Relaxed structures from a DFT study of these cases, among others:
- the reaction 1/2 I2(g) → I(surface) on initially bare Rh(100), after adsorbing 0.9 I per nm²
- the reaction I(g) → I(surface) on initially bare Rh(100), after adsorbing 0.9 I per nm²
- the reaction HI(g) → I(surface) + 1/2 H2(g) on initially bare Rh(100), after adsorbing 0.9 I per nm²
- the removal of one surface atom as Rh(g) on initially bare Rh(100), after adsorbing 0.9 I per nm²
- the removal of one surface atom as Rh(g) on bare Rh(100)
- the reaction 1/2 I2(g) → I(surface) on initially bare Rh(100), after adsorbing 3.5 I per nm²
- the reaction I(g) → I(surface) on initially bare Rh(100), after adsorbing 3.5 I per nm²
- the reaction HI(g) → I(surface) + 1/2 H2(g) on initially bare Rh(100), after adsorbing 3.5 I per nm²

They can include metastable forms and reference structures, such as a clean host or a free molecule. Learned potentials proposed many of the starting structures, and made any amorphous part.

The surface at one coverage (IRh80), relaxed in r2SCAN+rVV10 with the first 32 atoms held:
81
Lattice="10.7142 0 0 0 10.7142 0 0 0 27" pbc="T T F"
Rh 1.339 1.339 2
Rh 4.018 1.339 2
Rh 6.696 1.339 2
Rh 9.375 1.339 2
Rh 1.339 4.018 2
Rh 4.018 4.018 2
Rh 6.696 4.018 2
Rh 9.375 4.018 2
Rh 1.339 6.696 2
Rh 4.018 6.696 2
Rh 6.696 6.696 2
Rh 9.375 6.696 2
Rh 1.339 9.375 2
Rh 4.018 9.375 2
Rh 6.696 9.375 2
Rh 9.375 9.375 2
Rh 0 0 3.894
Rh 2.679 0 3.894
Rh 5.357 0 3.894
Rh 8.036 0 3.894
Rh 0 2.679 3.894
Rh 2.679 2.679 3.894
Rh 5.357 2.679 3.894
Rh 8.036 2.679 3.894
Rh 0 5.357 3.894
Rh 2.679 5.357 3.894
Rh 5.357 5.357 3.894
Rh 8.036 5.357 3.894
Rh 0 8.036 3.894
Rh 2.679 8.036 3.894
Rh 5.357 8.036 3.894
Rh 8.036 8.036 3.894
Rh 1.333 1.345 5.778
Rh 4.017 1.337 5.787
Rh 6.698 1.337 5.787
Rh 9.382 1.345 5.778
Rh 1.333 4.011 5.778
Rh 4.017 4.019 5.787
Rh 6.698 4.019 5.787
Rh 9.382 4.011 5.778
Rh 1.341 6.695 5.787
Rh 4.021 6.698 5.79
Rh 6.694 6.698 5.79
Rh 9.373 6.695 5.787
Rh 1.342 9.376 5.787
Rh 4.021 9.372 5.79
Rh 6.694 9.372 5.79
Rh 9.373 9.376 5.787
Rh 0 0.004 7.688
Rh 5.357 0 7.698
Rh 0 2.678 7.692
Rh 2.675 2.678 7.688
Rh 5.357 2.678 7.686
Rh 8.04 2.678 7.688
Rh 0 5.353 7.688
Rh 2.683 5.361 7.699
Rh 5.357 5.356 7.698
Rh 8.032 5.361 7.699
Rh 0 8.036 7.686
Rh 2.678 8.036 7.698
Rh 5.357 8.035 7.713
Rh 8.037 8.035 7.699
Rh 2.683 10.71 7.699
Rh 8.032 10.71 7.699
Rh 1.336 1.343 9.507
Rh 9.378 1.343 9.507
Rh 4.013 1.361 9.504
Rh 6.701 1.361 9.504
Rh 1.336 4.015 9.507
Rh 4.013 3.996 9.504
Rh 6.701 3.996 9.504
Rh 9.378 4.014 9.507
Rh 1.318 6.692 9.504
Rh 3.973 6.651 9.543
Rh 6.742 6.651 9.543
Rh 9.397 6.692 9.504
Rh 1.318 9.38 9.504
Rh 3.973 9.42 9.543
Rh 6.742 9.42 9.543
Rh 9.397 9.38 9.504
I 5.357 8.035 11.391

The surface at one coverage (I4Rh80, net moment 6 μB), relaxed in r2SCAN+rVV10 with the first 32 atoms held:
84
Lattice="10.7142 0 0 0 10.7142 0 0 0 27" pbc="T T F"
Rh 1.339 1.339 2
Rh 4.018 1.339 2
Rh 6.696 1.339 2
Rh 9.375 1.339 2
Rh 1.339 4.018 2
Rh 4.018 4.018 2
Rh 6.696 4.018 2
Rh 9.375 4.018 2
Rh 1.339 6.696 2
Rh 4.018 6.696 2
Rh 6.696 6.696 2
Rh 9.375 6.696 2
Rh 1.339 9.375 2
Rh 4.018 9.375 2
Rh 6.696 9.375 2
Rh 9.375 9.375 2
Rh 0 0 3.894
Rh 2.679 0 3.894
Rh 5.357 0 3.894
Rh 8.036 0 3.894
Rh 0 2.679 3.894
Rh 2.679 2.679 3.894
Rh 5.357 2.679 3.894
Rh 8.036 2.679 3.894
Rh 0 5.357 3.894
Rh 2.679 5.357 3.894
Rh 5.357 5.357 3.894
Rh 8.036 5.357 3.894
Rh 0 8.036 3.894
Rh 2.679 8.036 3.894
Rh 5.357 8.036 3.894
Rh 8.036 8.036 3.894
Rh 1.335 1.344 5.784
Rh 4.023 1.344 5.784
Rh 6.692 1.344 5.784
Rh 9.38 1.344 5.784
Rh 1.335 4.013 5.784
Rh 4.023 4.013 5.784
Rh 6.692 4.013 5.784
Rh 9.38 4.013 5.784
Rh 1.335 6.701 5.784
Rh 4.023 6.701 5.784
Rh 6.692 6.701 5.784
Rh 9.38 6.701 5.784
Rh 1.335 9.37 5.784
Rh 4.023 9.37 5.784
Rh 6.692 9.37 5.784
Rh 9.38 9.37 5.784
Rh 0 -0.001 7.686
Rh 2.679 -0.001 7.715
Rh 5.357 0 7.686
Rh 8.036 -0.001 7.715
Rh 0 2.678 7.688
Rh 2.679 2.678 7.686
Rh 5.357 2.678 7.688
Rh 8.036 2.678 7.686
Rh 0 5.357 7.686
Rh 2.679 5.357 7.715
Rh 5.357 5.357 7.686
Rh 8.036 5.357 7.715
Rh 0 8.035 7.688
Rh 2.679 8.035 7.686
Rh 5.357 8.035 7.688
Rh 8.036 8.035 7.686
Rh 1.364 1.315 9.531
Rh 3.993 1.314 9.531
Rh 6.721 1.315 9.531
Rh 9.35 1.314 9.531
Rh 1.364 4.043 9.532
Rh 3.993 4.042 9.531
Rh 6.721 4.043 9.532
Rh 9.35 4.042 9.532
Rh 1.364 6.672 9.531
Rh 3.993 6.671 9.531
Rh 6.721 6.672 9.531
Rh 9.35 6.671 9.531
Rh 1.364 9.4 9.532
Rh 3.993 9.399 9.532
Rh 6.721 9.4 9.532
Rh 9.35 9.399 9.532
I 0 2.678 11.409
I 5.357 2.678 11.409
I 0 8.035 11.409
I 5.357 8.035 11.409

A gas (I3Rh), relaxed in r2SCAN+rVV10:
4
I3Rh
Rh 0.005 -0.005 -0.755
I 2.244 -0.034 0.268
I -1.093 1.965 0.23
I -1.156 -1.926 0.257

The surface at one coverage (I8Rh80, net moment 5.6 μB), relaxed in r2SCAN+rVV10 with the first 32 atoms held:
88
Lattice="10.7142 0 0 0 10.7142 0 0 0 27" pbc="T T F"
Rh 1.339 1.339 2
Rh 4.018 1.339 2
Rh 6.696 1.339 2
Rh 9.375 1.339 2
Rh 1.339 4.018 2
Rh 4.018 4.018 2
Rh 6.696 4.018 2
Rh 9.375 4.018 2
Rh 1.339 6.696 2
Rh 4.018 6.696 2
Rh 6.696 6.696 2
Rh 9.375 6.696 2
Rh 1.339 9.375 2
Rh 4.018 9.375 2
Rh 6.696 9.375 2
Rh 9.375 9.375 2
Rh 0 0 3.894
Rh 2.679 0 3.894
Rh 5.357 0 3.894
Rh 8.036 0 3.894
Rh 0 2.679 3.894
Rh 2.679 2.679 3.894
Rh 5.357 2.679 3.894
Rh 8.036 2.679 3.894
Rh 0 5.357 3.894
Rh 2.679 5.357 3.894
Rh 5.357 5.357 3.894
Rh 8.036 5.357 3.894
Rh 0 8.036 3.894
Rh 2.679 8.036 3.894
Rh 5.357 8.036 3.894
Rh 8.036 8.036 3.894
Rh 1.339 1.339 5.784
Rh 4.018 1.339 5.784
Rh 6.696 1.339 5.784
Rh 9.375 1.339 5.784
Rh 1.339 4.018 5.784
Rh 4.018 4.018 5.784
Rh 6.696 4.018 5.784
Rh 9.375 4.018 5.784
Rh 1.339 6.696 5.784
Rh 4.018 6.696 5.784
Rh 6.696 6.696 5.784
Rh 9.375 6.696 5.784
Rh 1.339 9.375 5.784
Rh 4.018 9.375 5.784
Rh 6.696 9.375 5.784
Rh 9.375 9.375 5.784
Rh 2.678 0 7.647
Rh 8.036 0 7.647
Rh 0 2.679 7.647
Rh 5.357 2.679 7.647
Rh 2.678 5.357 7.647
Rh 8.036 5.357 7.647
Rh 0 8.036 7.647
Rh 5.357 8.036 7.647
Rh 0 0 7.725
Rh 5.357 0 7.725
Rh 2.678 2.679 7.725
Rh 8.036 2.679 7.725
Rh 0 5.357 7.725
Rh 5.357 5.357 7.725
Rh 2.678 8.036 7.725
Rh 8.036 8.036 7.725
Rh 1.339 1.339 9.563
Rh 4.018 1.339 9.563
Rh 6.696 1.339 9.563
Rh 9.375 1.339 9.562
Rh 1.339 4.018 9.563
Rh 4.018 4.018 9.563
Rh 6.696 4.018 9.562
Rh 9.375 4.018 9.563
Rh 1.339 6.696 9.563
Rh 4.018 6.696 9.563
Rh 6.696 6.696 9.563
Rh 9.375 6.696 9.563
Rh 1.339 9.375 9.563
Rh 4.018 9.375 9.563
Rh 6.696 9.375 9.563
Rh 9.375 9.375 9.563
I 0 0 11.489
I 5.357 0 11.489
I 2.678 2.679 11.489
I 8.036 2.679 11.489
I 0 5.357 11.489
I 5.357 5.357 11.489
I 2.678 8.036 11.489
I 8.036 8.036 11.489

The surface at one coverage (I12Rh80, net moment 7.7 μB), relaxed in r2SCAN+rVV10 with the first 32 atoms held:
92
Lattice="10.7142 0 0 0 10.7142 0 0 0 27" pbc="T T F"
Rh 1.339 1.339 2
Rh 4.018 1.339 2
Rh 6.696 1.339 2
Rh 9.375 1.339 2
Rh 1.339 4.018 2
Rh 4.018 4.018 2
Rh 6.696 4.018 2
Rh 9.375 4.018 2
Rh 1.339 6.696 2
Rh 4.018 6.696 2
Rh 6.696 6.696 2
Rh 9.375 6.696 2
Rh 1.339 9.375 2
Rh 4.018 9.375 2
Rh 6.696 9.375 2
Rh 9.375 9.375 2
Rh 0 0 3.894
Rh 2.679 0 3.894
Rh 5.357 0 3.894
Rh 8.036 0 3.894
Rh 0 2.679 3.894
Rh 2.679 2.679 3.894
Rh 5.357 2.679 3.894
Rh 8.036 2.679 3.894
Rh 0 5.357 3.894
Rh 2.679 5.357 3.894
Rh 5.357 5.357 3.894
Rh 8.036 5.357 3.894
Rh 0 8.036 3.894
Rh 2.679 8.036 3.894
Rh 5.357 8.036 3.894
Rh 8.036 8.036 3.894
Rh 1.339 1.339 5.792
Rh 4.017 1.335 5.78
Rh 6.696 1.337 5.783
Rh 9.376 1.342 5.787
Rh 1.335 4.017 5.78
Rh 4.016 4.016 5.774
Rh 6.695 4.019 5.776
Rh 9.373 4.022 5.778
Rh 1.337 6.696 5.783
Rh 4.019 6.695 5.776
Rh 6.698 6.698 5.787
Rh 9.375 6.7 5.78
Rh 1.342 9.376 5.787
Rh 4.022 9.373 5.778
Rh 6.7 9.375 5.78
Rh 9.374 9.374 5.78
Rh 5.346 2.676 7.647
Rh 2.676 5.346 7.647
Rh 0.012 0.012 7.718
Rh 2.658 0.019 7.677
Rh 5.352 0.004 7.715
Rh 8.043 0.003 7.654
Rh 0.019 2.658 7.677
Rh 2.664 2.664 7.714
Rh 8.026 2.688 7.699
Rh 0.004 5.352 7.715
Rh 5.357 5.357 7.7
Rh 8.04 5.36 7.654
Rh 0.003 8.043 7.654
Rh 2.688 8.026 7.699
Rh 5.36 8.04 7.654
Rh 8.036 8.036 7.718
Rh 3.991 1.338 9.534
Rh 9.376 1.355 9.524
Rh 1.339 3.991 9.534
Rh 4 4 9.532
Rh 1.355 9.376 9.524
Rh 6.692 1.343 9.565
Rh 6.693 4.016 9.552
Rh 9.38 4.008 9.554
Rh 1.343 6.692 9.565
Rh 4.016 6.693 9.552
Rh 6.701 6.701 9.563
Rh 9.381 6.702 9.573
Rh 4.008 9.38 9.554
Rh 6.702 9.381 9.573
Rh 9.406 9.406 9.576
I 0.169 0.169 11.236
I 5.333 0.01 11.422
I 2.597 2.597 11.362
I 8.043 2.675 11.436
I 0.01 5.333 11.422
I 2.675 8.043 11.436
I 8.064 8.064 11.421
I 5.344 5.344 11.451
Rh 10.689 10.69 13.769
I 10.688 8.046 14.002
I 8.046 10.688 14.002
I 10.675 2.617 14.115
I 2.617 10.675 14.115

A gas (I4Rh, net moment 1 μB), relaxed in r2SCAN+rVV10:
5
I4Rh
Rh -0.119 -0.219 -0.002
I 2.33 0.225 -0.002
I -1.079 2.078 0.026
I -0.565 -1.068 2.333
I -0.567 -1.016 -2.355

The surface at one coverage (I16Rh80, net moment 8.1 μB), relaxed in r2SCAN+rVV10 with the first 32 atoms held:
96
Lattice="10.7142 0 0 0 10.7142 0 0 0 27" pbc="T T F"
Rh 1.339 1.339 2
Rh 4.018 1.339 2
Rh 6.696 1.339 2
Rh 9.375 1.339 2
Rh 1.339 4.018 2
Rh 4.018 4.018 2
Rh 6.696 4.018 2
Rh 9.375 4.018 2
Rh 1.339 6.696 2
Rh 4.018 6.696 2
Rh 6.696 6.696 2
Rh 9.375 6.696 2
Rh 1.339 9.375 2
Rh 4.018 9.375 2
Rh 6.696 9.375 2
Rh 9.375 9.375 2
Rh 0 0 3.894
Rh 2.679 0 3.894
Rh 5.357 0 3.894
Rh 8.036 0 3.894
Rh 0 2.679 3.894
Rh 2.679 2.679 3.894
Rh 5.357 2.679 3.894
Rh 8.036 2.679 3.894
Rh 0 5.357 3.894
Rh 2.679 5.357 3.894
Rh 5.357 5.357 3.894
Rh 8.036 5.357 3.894
Rh 0 8.036 3.894
Rh 2.679 8.036 3.894
Rh 5.357 8.036 3.894
Rh 8.036 8.036 3.894
Rh 1.341 1.336 5.776
Rh 4.016 1.336 5.79
Rh 6.699 1.346 5.775
Rh 9.38 1.345 5.779
Rh 1.339 4.009 5.776
Rh 4.018 4.016 5.781
Rh 6.701 4.023 5.776
Rh 9.377 4.018 5.788
Rh 1.335 6.691 5.777
Rh 4.02 6.697 5.78
Rh 6.696 6.701 5.777
Rh 9.372 6.693 5.787
Rh 1.34 9.373 5.779
Rh 4.016 9.376 5.785
Rh 6.691 9.379 5.775
Rh 9.374 9.376 5.784
Rh 2.676 2.67 7.659
Rh 5.353 2.672 7.702
Rh 8.035 2.689 7.658
Rh 10.71 2.685 7.716
Rh 2.681 5.365 7.681
Rh 5.366 5.363 7.651
Rh 8.059 5.385 7.703
Rh 10.699 5.379 7.682
Rh 5.351 8.045 7.706
Rh 8.05 8.021 7.675
Rh 10.708 8.027 7.705
Rh 2.695 8.051 7.677
Rh 0.002 10.708 7.655
Rh 2.682 10.688 7.701
Rh 5.338 10.69 7.678
Rh 8.034 10.713 7.681
Rh 4.011 1.3 9.53
Rh 6.693 1.321 9.547
Rh 6.712 4.043 9.542
Rh 9.375 4.053 9.542
Rh 1.361 6.691 9.509
Rh 4.019 6.712 9.528
Rh 6.7 6.715 9.523
Rh 1.329 9.346 9.535
Rh 6.695 9.375 9.514
Rh 9.359 9.378 9.521
Rh 1.353 1.313 9.555
Rh 9.368 1.341 9.573
Rh 1.341 4.03 9.559
Rh 4.009 4.026 9.554
I 10.544 7.86 11.216
I 5.358 2.676 11.339
I 8.073 5.438 11.349
I 5.269 8.139 11.301
I 2.742 10.597 11.327
I 0.012 2.686 11.394
I 2.684 5.38 11.44
I 8.026 10.698 11.439
Rh 10.712 8.046 13.721
Rh 5.373 2.699 13.823
I 2.606 8.039 13.997
I 0.003 10.66 13.954
I 5.363 0.082 14.128
I 2.749 2.703 14.097
I 7.993 2.692 14.095
I 5.364 5.319 14.066
I 0.002 5.433 14.088
I 8.098 8.061 14.058

The surface at one coverage (I16Rh80, net moment 8.2 μB), relaxed in r2SCAN+rVV10 with the first 32 atoms held:
96
Lattice="10.7142 0 0 0 10.7142 0 0 0 27" pbc="T T F"
Rh 1.339 1.339 2
Rh 4.018 1.339 2
Rh 6.696 1.339 2
Rh 9.375 1.339 2
Rh 1.339 4.018 2
Rh 4.018 4.018 2
Rh 6.696 4.018 2
Rh 9.375 4.018 2
Rh 1.339 6.696 2
Rh 4.018 6.696 2
Rh 6.696 6.696 2
Rh 9.375 6.696 2
Rh 1.339 9.375 2
Rh 4.018 9.375 2
Rh 6.696 9.375 2
Rh 9.375 9.375 2
Rh 0 0 3.894
Rh 2.679 0 3.894
Rh 5.357 0 3.894
Rh 8.036 0 3.894
Rh 0 2.679 3.894
Rh 2.679 2.679 3.894
Rh 5.357 2.679 3.894
Rh 8.036 2.679 3.894
Rh 0 5.357 3.894
Rh 2.679 5.357 3.894
Rh 5.357 5.357 3.894
Rh 8.036 5.357 3.894
Rh 0 8.036 3.894
Rh 2.679 8.036 3.894
Rh 5.357 8.036 3.894
Rh 8.036 8.036 3.894
Rh 1.34 1.336 5.776
Rh 4.015 1.336 5.79
Rh 6.698 1.346 5.774
Rh 9.38 1.346 5.78
Rh 1.339 4.009 5.776
Rh 4.019 4.015 5.782
Rh 6.701 4.023 5.776
Rh 9.377 4.018 5.788
Rh 1.334 6.69 5.777
Rh 4.02 6.698 5.781
Rh 6.695 6.701 5.777
Rh 9.371 6.693 5.787
Rh 1.34 9.372 5.779
Rh 4.016 9.376 5.785
Rh 6.691 9.379 5.774
Rh 9.374 9.376 5.784
Rh 5.367 5.363 7.649
Rh 2.675 2.671 7.658
Rh 5.352 2.671 7.702
Rh 8.034 2.687 7.657
Rh 10.709 2.686 7.716
Rh 2.681 5.365 7.679
Rh 8.058 5.384 7.702
Rh 10.698 5.38 7.682
Rh 5.352 8.046 7.705
Rh 8.051 8.022 7.675
Rh 10.708 8.026 7.705
Rh 2.695 8.05 7.676
Rh 0.003 10.709 7.654
Rh 2.681 10.688 7.7
Rh 5.337 10.69 7.677
Rh 8.033 10.712 7.679
Rh 4.01 1.297 9.53
Rh 6.693 1.321 9.543
Rh 6.711 4.042 9.542
Rh 9.373 4.054 9.543
Rh 1.365 6.69 9.51
Rh 4.022 6.71 9.528
Rh 6.702 6.716 9.523
Rh 1.329 9.346 9.534
Rh 6.696 9.377 9.514
Rh 9.359 9.382 9.521
Rh 1.351 1.314 9.555
Rh 9.366 1.342 9.573
Rh 1.339 4.032 9.559
Rh 4.008 4.026 9.554
I 10.54 7.856 11.209
I 5.356 2.673 11.336
I 5.268 8.142 11.296
I 2.738 10.598 11.327
I 0.01 2.688 11.39
I 2.684 5.38 11.439
I 8.068 5.435 11.351
I 8.026 10.697 11.439
Rh 10.713 8.049 13.715
Rh 5.365 2.695 13.82
I 10.711 10.662 13.946
I 2.606 8.046 13.988
I 8.097 8.056 14.045
I 5.364 0.078 14.127
I 2.741 2.699 14.089
I 7.987 2.694 14.088
I 5.355 5.317 14.055
I 0.01 5.436 14.083
